Computed values

Si(001) surface with a 2×1 surface unit cell and Br termination, reaction H(g) + Br* → HBr(g) (abstraction by a radical) at a surface Si atom, 2.36 nm² cell by rev-vdW-DF2//r²SCAN+rVV10 (remark: r2SCAN+rVV10 missed its lab check on barriers) => activation barrier relative to the adsorbed state 0.00 eV, ETS − E(separated reactants) -0.08 eV, reverse activation energy from the adsorbed products 0.69 eV, effective energy barrier including the desorption step (largest climb from any state to any later state) 0.28 eV
H-terminated Si(001)-(2×1) with rebonded SB steps, reaction H* + H* → H2(g) (recombinative desorption) at two neighbouring rebonded atoms at a step's foot (Si-H and Ge-H), 4.73 nm² cell by HSE06-D3(BJ)//r²SCAN+rVV10 (remark: r2SCAN+rVV10 missed its lab check on barriers) => forward reaction barrier, Ea,fwd 1.99 eV, reverse activation energy from the adsorbed products 0.02 eV, effective energy barrier including the desorption step (largest climb from any state to any later state) 2.04 eV